Within r²SCAN, trigonal Ag2MgO2 (space group No. 164) is found to have an energy of formation of -0.98 eV/atom.

Within r2SCAN+U, monoclinic FeAl8Mo7O24 (space group No. 8) is found to have an energy of formation of -2.56 eV/atom.

Within r2SCAN+rVV10, rhombohedral Lu2HgSe2S2 (space group No. 166) is found to have an energy of formation of -1.53 eV/atom.

tetragonal TbRuAsO (space group No. 129) was studied in r²SCAN, where its energy of formation equals -2.08 eV/atom.

Within r²SCAN, orthorhombic BaPbAl4O8 (space group No. 31) is found to have an energy of formation of -3.01 eV/atom.

Within r²SCAN, orthorhombic NiPd3Si4 (space group No. 26) is found to have an energy of formation of -0.49 eV/atom.

tetragonal Bi2MgO4 (space group No. 130) was studied in r²SCAN, where its energy of formation equals -1.63 eV/atom.

trigonal KCo20As6 (space group No. 164) was studied in r²SCAN, where its energy of formation equals -0.04 eV/atom.

hexagonal HgMo3Te3 (space group No. 176) was studied in BEEF-vdW, where its energy of formation equals -0.17 eV/atom.

orthorhombic Ta8W7Au6 (space group No. 69) was studied in r²SCAN, where its energy of formation equals -0.11 eV/atom.

Within r2SCAN+rVV10, rhombohedral In4ZrS8 (space group No. 160) is found to have an energy of formation of -0.98 eV/atom.

Within r2SCAN+rVV10, triclinic Bi8Mo7Se14S12 (space group No. 1) is found to have an energy of formation of -0.69 eV/atom.

Within r²SCAN, pre-perovskite PbTiO3 (space group No. 87) is found to have an energy of formation of -2.54 eV/atom. In experiments on PbTiO3 (macedonite, P4mm), the formation enthalpy is -1198.7 kJ/mol, or -2.4847 eV/atom (298.15 K).

Within r2SCAN+rVV10, hexagonal Cs3Pd3In5 (space group No. 187) is found to have an energy of formation of -0.35 eV/atom.

trigonal Cs2Li3Lu9O16 (space group No. 164) was studied in r²SCAN, where its energy of formation equals -3.27 eV/atom.

trigonal La13Nd6O28 (space group No. 164) was studied in r²SCAN, where its energy of formation equals -3.58 eV/atom.

Within r²SCAN, Ga3AlAs4 (space group I-42m) is found to have an energy of formation of -0.49 eV/atom.

Within r²SCAN, monoclinic Ti8O15 (space group No. 12) is found to have an energy of formation of -3.22 eV/atom. When Ti8O15 (P-1) is measured, the formation enthalpy is -7105 kJ/mol, or -3.2017 eV/atom (298 K).

Pt15RuS16 (space group I-4) was studied in r²SCAN, where its energy of formation equals -0.47 eV/atom.

Within r²SCAN, Co3NiSi10 (space group P-3m1) is found to have an energy of formation of -0.31 eV/atom.

Within optB86b-vdW, monoclinic Ge2SeS (space group No. 11) is found to have an energy of formation of -0.29 eV/atom.

orthorhombic NaGaSe2 (space group No. 43) was studied in r2SCAN+rVV10, where its energy of formation equals -1.00 eV/atom.

Within r²SCAN, orthorhombic Ba5PtTi24O54 (space group No. 25) is found to have an energy of formation of -3.30 eV/atom.

ZrGa3 (space group Pm-3m) was studied in r²SCAN, where its energy of formation equals -0.48 eV/atom.